When RuCoGeSi(100) [#4] (thickness t = 9.3 Å) is calculated with r²SCAN, the DOS within ~0.2 eV of EF is 0.474 states/eV per atom, the spin polarization near the Fermi level is -9.22 % and the maximum local spin moment is 0.912 Bohr magnetons. When ZrTiW12 [#65] is calculated with MACE-MPA-0 (machine-learned potential), the K0 is 292 GPa.